{"compound": "Zn2NBr", "space_group": "Pna21", "method": "r2SCAN, of the electrons alone, at long wavelengths", "birefringence": 0.064, "refractive index": 2.221}
{"compound": "tetragonal Li2AgSn2", "space_group": "I41/amd, tetragonal", "method": "phonons alone in PBEsol, at 300 K", "mean free path of electrons at 300 K [nm]": 13.7}